4H-SiC, (S_C–N_C) defect complex, 4H polytype, charge 0, spin 1/2, on the hexagonal site of C and the quasi-cubic site of C, about Cs symmetry, nucleus: C with 4 Si at 1.84 to 1.89 Å, 1.84 Å from the atom with the most spin by DFT-HSE06 (remark: probably depends on the cell's size; rough, as it's sensitive to the k-mesh) -> smallest-magnitude principal value of the ¹³C hyperfine tensor 45.1 MHz, intermediate-magnitude principal value of the ¹³C hyperfine tensor 45.6 MHz, ¹³C hyperfine principal value Azz (largest in magnitude) 48.9 MHz, part of the ¹³C hyperfine constant a_iso due to core-electron spin polarization 0.61 MHz
cubic diamond (C), (Hᵢ–Be_C) defect complex, charge 0, spin 1/2, about Cs symmetry, nucleus: C with 4 C at 1.53 to 1.56 Å, 2.41 Å from the atom with the most spin by DFT-HSE06 (remark: probably depends on the cell's size) -> smallest-magnitude principal value of the ¹³C hyperfine tensor 10.0 MHz, intermediate-magnitude principal value of the ¹³C hyperfine tensor 10.2 MHz, ¹³C hyperfine principal value Azz (largest in magnitude) 25.9 MHz, part of the ¹³C hyperfine constant a_iso due to core-electron spin polarization -5.51 MHz